Calculated properties

crystal	symmetry	case	method	result
GeNb2O6	Cc	for T = 300 K	r²SCAN	50% quantile of the κ_L-weighted phonon frequency distribution for a 100 nm grain size 69 cm-1; 90% quantile of the κ_L-weighted phonon frequency distribution for a 100 nm grain size 255 cm-1
InS	R3m	at 600 K	r²SCAN+rVV10	κ_L 4.8 W/m-K; isotopically pure lattice thermal conductivity 4.8 W/m-K; lattice thermal conductivity at a grain size of 100 nm 3.2 W/m-K; phonon thermal diffusivity 3.1 mm²/s; C_V per unit volume 1.54 MJ/(m³ K); heat-capacity-weighted anharmonic phonon linewidth as a percentage of frequency 1.8